DFT results

At the r²SCAN level, KAlSn (P4/nmm) shows a phonon-limited resistivity at 300 K along the best direction of 39.95 μΩ cm, a ratio of the highest to the lowest resistivity by direction of 265.46, a phonon-limited resistivity at 77 K by Ziman's formula in r2SCAN of 11.92 μΩ cm, a rise of the phonon-limited resistivity with temperature at 300 K in r2SCAN of 0.351 % per K, a Drude lifetime of the electrons at 300 K in r2SCAN of 10.5 fs and a plasma energy in r2SCAN of 2.78 eV.